First-principles data

A neutral Co vacancy in ZrCoGe (P-62m) was studied in r2SCAN, where its vacancy-induced Δμ_tot equals 0.82 μB.